Calculated properties

MS0 gives ordered Zr0.5Ti0.5NH [No. 99] (remark: doubtful: it includes the strain energy of another functional's geometry) a ΔH_mix relative to ZrNH (P4/nmm) and TiNH (P4/nmm) of 29.79 meV atom⁻¹.
PBEsol predicts that ordered Zr0.25Ti0.75NH [No. 107] (remark: doubtful: the cell and its end members may not have kept one structure) has a ΔH_mix relative to ZrNH (P4/nmm) and TiNH (P4/nmm) of 14.24 meV atom⁻¹.